SrCuMnSe3 in P2_1/m by r²SCAN -> states at the Fermi level per eV per atom of its element (Sr 4d) 0.14, states at the Fermi level per eV per atom of its element (Cu 3d) 0.34, states at the Fermi level per eV per atom of its element (Mn 3d) 0.49, states at the Fermi level per eV per atom of its element (Se 4p) 0.57
Ca2Pd3Ga4Si in P-4m2 by r²SCAN -> states at the Fermi level per eV per atom of its element (Ca 3d) 0.35, states at the Fermi level per eV per atom of its element (Pd 4d) 0.23, states at the Fermi level per eV per atom of its element (Ga 4s) 0.063, states at the Fermi level per eV per atom of its element (Ga 4p) 0.44, states at the Fermi level per eV per atom of its element (Si 3p) 0.23
SrAgAs in P2_1/m by r²SCAN -> states at the Fermi level per eV per atom of its element (Sr 4d) 0.00, states at the Fermi level per eV per atom of its element (Ag 4d) 0.001, states at the Fermi level per eV per atom of its element (As 4s) 0.00, states at the Fermi level per eV per atom of its element (As 4p) 0.003
LaNi2SbAs in P4/nmm by r²SCAN -> states at the Fermi level per eV per atom of its element (La 5d) 0.29, states at the Fermi level per eV per atom of its element (La 4f) 0.075, states at the Fermi level per eV per atom of its element (Ni 3d) 0.44, states at the Fermi level per eV per atom of its element (Sb 5s) 0.016, states at the Fermi level per eV per atom of its element (Sb 5p) 0.28, states at the Fermi level per eV per atom of its element (As 4s) 0.025
Sc8AsP3Te4 in R-3m by r²SCAN -> states at the Fermi level per eV per atom of its element (Sc 3d) 0.78, states at the Fermi level per eV per atom of its element (As 4s) 0.004, states at the Fermi level per eV per atom of its element (As 4p) 0.059, states at the Fermi level per eV per atom of its element (P 3p) 0.051, states at the Fermi level per eV per atom of its element (Te 5s) 0.004, states at the Fermi level per eV per atom of its element (Te 5p) 0.084
Y2Rh3Cu in R-3m by r²SCAN -> states at the Fermi level per eV per atom of its element (Y 4d) 0.56, states at the Fermi level per eV per atom of its element (Rh 4d) 0.77, states at the Fermi level per eV per atom of its element (Cu 3d) 0.35
Pd3AgZn12 in P4/mmm by r²SCAN -> states at the Fermi level per eV per atom of its element (Pd 4d) 0.16, states at the Fermi level per eV per atom of its element (Ag 4d) 0.034, states at the Fermi level per eV per atom of its element (Zn 3d) 0.006
ThReB4 in Cmmm by r²SCAN -> states at the Fermi level per eV per atom of its element (Th 6d) 0.14, states at the Fermi level per eV per atom of its element (Th 5f) 0.20, states at the Fermi level per eV per atom of its element (Re 5d) 0.60, states at the Fermi level per eV per atom of its element (B 2p) 0.063